DFT results

Cu2AlGaSeTe3 (Cm) by sX-LDA (remark: doubtful: it includes the strain energy of another functional's geometry) => excess enthalpy over a mechanical mixture of Cm Cu₂Ga₂SeTe₃ and Cm Cu₂Al₂SeTe₃ -2.166 meV atom⁻¹